Simulation summary

Q: What does rev-vdW-DF2 give for a MeCp overlayer on Ir(111) (simulation cell of 1.61 nm² in the surface plane)?
A: The Φ at 0.6 adsorbates per nm² is 4.93 eV, the Bader net charge per adsorbed species (mean) at 0.6/nm² is -0.04 e, the Φ at 1.2 adsorbates per nm² is 4.43 eV, the Bader net charge per adsorbed species (mean) at 1.2/nm² is -0.12 e, the Φ at 1.9 adsorbates per nm² is 4.01 eV and the Bader net charge per adsorbed species (mean) at 1.9/nm² is -0.17 e.

Task: estimate the r2SCAN with semicore states result for an O atom (bonded to 1 In, 1 Ga and 1 Zn at 1.88 to 2.01 Å) in amorphous InGaZnO4 of low density (5.24 g/cm³) (defect-free, quenched sample 2) (remark: such values missed their lab check; a learned potential made the glass).
Answer: nuclear quadrupole coupling constant C_Q of ¹⁷O -4.49 MHz